Calculated properties

Within LAK, TiSnO4 (I-4m2, no. 119) (remark: doubtful: it includes the strain energy of another functional's geometry) is found to have a formation energy from the elements of -2.7 eV atom⁻¹.
Within WC, Sr2CoZnO2S2 (P3m1) is found to have a formation energy from the elements of -1.7 eV atom⁻¹.
Within MACE-MPA-0 (machine-learned potential), CuGe2SSe2 (Imm2) is found to have a formation energy from the elements of -0.2 eV atom⁻¹.
Within PET-OMAD-S (machine-learned potential), Nb12AlSi5C6 (P-62m, no. 189) is found to have a formation energy from the elements of -0.6 eV atom⁻¹.
Fe5Ni6Si (C2/m, no. 12) was studied in r2SCAN+rVV10 (remark: doubtful: it includes the strain energy of another functional's geometry), where its formation energy from the elements equals -0.2 eV atom⁻¹.
Within OFR2, BaMoAsO6 (P-31m) (remark: doubtful: it includes the strain energy of another functional's geometry) is found to have a formation energy from the elements of -2.0 eV atom⁻¹.
KInI3 (R-3, no. 148) was studied in SCAN, where its formation energy from the elements equals -1.1 eV atom⁻¹.
Within r²SCAN, Sr2CaNP (Imma, no. 74) is found to have a formation energy from the elements of -1.1 eV atom⁻¹.
PdAu5Ag4 (Cmmm, no. 65) was studied in r2SCAN+rVV10, where its formation energy from the elements equals -0.1 eV atom⁻¹.
PdNi6Au3Sn2 (P-3m1) was studied in rMS-RPBEl (remark: doubtful: it includes the strain energy of another functional's geometry), where its formation energy from the elements equals -0.1 eV atom⁻¹.
Within RPA@r2SCAN, Pt7Sn (Fm-3m) is found to have a formation energy from the elements of -0.2 eV atom⁻¹.
Sr3CaNi4O8 (Pm, no. 6) was studied in GGA-PBEsol (remark: doubtful), where its formation energy from the elements equals -1.8 eV atom⁻¹.
Li2OsRuF12 (C2) was studied in SevenNet-0 (machine-learned potential), where its formation energy from the elements equals -2.0 eV atom⁻¹.
SrCu4Sb4 (I4/m, no. 87) was studied in GGA-PBEsol, where its formation energy from the elements equals -0.1 eV atom⁻¹.
Sc2Co4MgZn (Amm2) was studied in LDA (remark: doubtful: it includes the strain energy of another functional's geometry), where its formation energy from the elements equals -0.2 eV atom⁻¹.
Nb3MoAl2C2 (P3m1, no. 156) was studied in GGA-PBEsol, where its formation energy from the elements equals -0.5 eV atom⁻¹.
MgTaRuIr (F-43m) was studied in RPA@r2SCAN, where its formation energy from the elements equals -0.6 eV atom⁻¹.
K6AsBi (P-6m2) was studied in SCAN+rVV10, where its formation energy from the elements equals -0.4 eV atom⁻¹.
Within PBEsol+D3(BJ), Li2PbO3 (Cmc2_1, no. 36) (remark: doubtful: it includes the strain energy of another functional's geometry) is found to have a formation energy from the elements of -1.5 eV atom⁻¹.
Ca3PbSe4 (Imma) was studied in revTPSS (remark: doubtful: it includes the strain energy of another functional's geometry), where its formation energy from the elements equals -1.7 eV atom⁻¹.
Within HSE, Sn4PbTe5 (I4/m, no. 87) (remark: doubtful: it includes the strain energy of another functional's geometry) is found to have a formation energy from the elements of -0.3 eV atom⁻¹.
Within AM05, MgGa2Te4 (Ama2, no. 40) (remark: doubtful: it includes the strain energy of another functional's geometry) is found to have a formation energy from the elements of -0.4 eV atom⁻¹.
Y4ScP5 (I4/m) was studied in WC (remark: doubtful: it includes the strain energy of another functional's geometry), where its formation energy from the elements equals -1.7 eV atom⁻¹.
Within r2SCAN+rVV10, C5RuSe5 (C2/c, no. 15) is found to have a formation energy from the elements of 1.0 eV atom⁻¹.
MnIr2Sn4 (R-3m, no. 166) was studied in MACE-MPA-0 (machine-learned potential) (remark: not the ground state), where its formation energy from the elements equals -0.1 eV atom⁻¹.
Within GGA-PBEsol, Sn2VTe4 (P-1, no. 2) is found to have a formation energy from the elements of -0.2 eV atom⁻¹.
Y3Co7Ir2 (R-3m, no. 166) was studied in GGA-PBEsol, where its formation energy from the elements equals -0.2 eV atom⁻¹.
SnSe2 (I4/mcm) was studied in rSCAN (remark: doubtful: it includes the strain energy of another functional's geometry), where its formation energy from the elements equals -0.2 eV atom⁻¹. When SnSe2 (P-3m1) is measured, the formation enthalpy is -124.7 kJ/mol (298 K).
NbMo3S2Se6 (P-6m2, no. 187) was studied in rev-vdW-DF2, where its formation energy from the elements equals -0.8 eV atom⁻¹.
LaYCu2O4 (P-3m1, no. 164) was studied in WC, where its formation energy from the elements equals -2.4 eV atom⁻¹.
In4B3P7 (Imm2, no. 44) was studied in r²SCAN, where its formation energy from the elements equals -0.1 eV atom⁻¹.
Within LDA, VSn3SSe7 (P3m1) is found to have a formation energy from the elements of -0.4 eV atom⁻¹.